First-principles data

Task: estimate the r2SCAN result for Nb2VC3 [C2/m].
Answer: largest atomic moment 0.70 μB, magnetisation 0.00 T, size of the spin polarisation at Fermi level 0.00 % and lead of parallel spins over the best other order -21 meV per magnetic atom

Q: What does r2SCAN give for alpha-strontium germanate?
A: The lattice thermal conductivity along a at 300 K by the Boltzmann equation in r2SCAN is 1.97 W/(m K), the lattice thermal conductivity along b at 300 K by the Boltzmann equation in r2SCAN is 1.90 W/(m K), the lattice thermal conductivity along c at 300 K by the Boltzmann equation in r2SCAN is 2.55 W/(m K), the free path beyond which half of the heat is carried at 300 K by the Boltzmann equation in r2SCAN is 27.5 nm, the mean lattice thermal conductivity with one isotope of each element at 300 K by the Boltzmann equation in r2SCAN is 2.22 W/(m K) and the share of the heat-carrying phonons' scattering that is by four-phonon collisions at 300 K by the Boltzmann equation in r2SCAN is 8.0 %.

Q: What does r2SCAN give for the (112) facet of CaCu4P3 [P4/mmm]?
A: The work function is 4.24 eV.

Task: estimate the r2SCAN+rVV10 result for Sc3Se4 [C2/m].
Answer: formation energy -1.93 eV/atom

Q: What does HSE06 give for Mg3WO6 [R-3] (temperature: 300)?
A: The lattice thermal conductivity in its best direction at 300 K by the Boltzmann equation in HSE06 is 3.16 W/(m K), the mean lattice thermal conductivity with one isotope of each element at 300 K by the Boltzmann equation in HSE06 is 3.05 W/(m K), the share of the heat-carrying phonons' scattering that is by four-phonon collisions at 300 K by the Boltzmann equation in HSE06 is 10.3 %, the free path beyond which half of the heat is carried at 300 K by the Boltzmann equation in HSE06 is 20.3 nm, the lattice thermal conductivity along a at 300 K by the Boltzmann equation in HSE06 is 3.16 W/(m K) and the lattice thermal conductivity along b at 300 K by the Boltzmann equation in HSE06 is 3.16 W/(m K).

Q: What does r2SCAN give for BaNi2P3 [Cmcm]?
A: The shear modulus is 33 GPa and the Young's modulus is 84 GPa.

Task: estimate the r2SCAN result for Ti2Ta2C3 [C2/m].
Answer: bulk modulus 235 GPa

Task: estimate the r2SCAN result for Hf3Si2 [P4/mbm].
Answer: ratio of the second-greatest to the greatest of the three principal plasma energies 0.82, share of sunlight that a flat surface absorbs 48 %, transmittance of daylight through a film 10 nm thick 26 %, plasmonic quality −ε1/ε2 at 633 nm 0.00, reflectance at 633 nm 49 % and contrast of the reflectance between polarisations at 633 nm 0 points

Task: estimate the r2SCAN result for CuGeAsS [Pmn21].
Answer: volume 20.1 Å³/atom

Q: What does r2SCAN+rVV10 give for CsSmMnSe3 [Cmcm] (remark: 4f moments left out)?
A: The largest atomic moment is 4.14 μB, the magnetisation is 0.00 T and the lead of parallel spins over the best other order is -63 meV per magnetic atom.

Task: estimate the Boltzmann equation in r2SCAN, with Hg's mass set to 112.4 result for Cu2HgSnSeS3 [Cm] (temperature: 300, mass of: Hg, mass: 112.4) (remark: without scattering by electrons).
Answer: mean lattice thermal conductivity at 300 K by the Boltzmann equation in r2SCAN, with one element's mass changed 2.53 W/(m K), lattice thermal conductivity in its best direction at 300 K by the Boltzmann equation in r2SCAN, with one element's mass changed 2.79 W/(m K), lattice thermal conductivity in its worst direction at 300 K by the Boltzmann equation in r2SCAN, with one element's mass changed 2.08 W/(m K), ratio of the best direction's lattice thermal conductivity to the worst's at 300 K by the Boltzmann equation in r2SCAN, with one element's mass changed 1.34, mean lattice thermal conductivity with one isotope of each element at 300 K by the Boltzmann equation in r2SCAN, with one element's mass changed 2.55 W/(m K) and lattice thermal conductivity along a at 300 K by the Boltzmann equation in r2SCAN, with one element's mass changed 2.73 W/(m K)

Q: What does r2SCAN+rVV10 give for La5Te4Br [R-3m]?
A: The volume is 32.6 Å³/atom.

Measurements on SrCu2GeSe4 (Ama2) find a density of 5.279 g/cm³ (orthorhombic, single crystal, from X-ray cell).
Q: What does r2SCAN give for SrCu2GeSe4 [Ama2]?
A: The density is 5.24 g/cm³, the energy above competing phases is 12 meV/atom and the cohesive energy is 3.76 eV/atom.

Q: What does r2SCAN give for MnNi5 [C2/m]?
A: The formation energy is -0.09 eV/atom.

Q: What does isotropic Eliashberg theory in r2SCAN give for Zr2Cu2Zn15 [R-3m]?
A: The superconducting temperature by isotropic Eliashberg theory is 0.1 K.

Task: estimate the Eliashberg theory (on r2SCAN's linear response, with PBEsol's spin-orbit correction) result for Hf2Ga [I4/mcm].
Answer: Sommerfeld coefficient γ in r2SCAN, with any correction for spin-orbit coupling 10.08 mJ/(mol K²), superconducting temperature by anisotropic Eliashberg theory in r2SCAN, with any correction for spin-orbit coupling 1.7 K, electron-phonon coupling λ in r2SCAN, with any correction for spin-orbit coupling 0.55, superconducting temperature by isotropic Eliashberg theory in r2SCAN, with any correction for spin-orbit coupling 1.5 K, spread of the superconducting gap over the Fermi surface in r2SCAN, with any correction for spin-orbit coupling 52 % and London penetration depth without defects in r2SCAN, with any correction for spin-orbit coupling 60 nm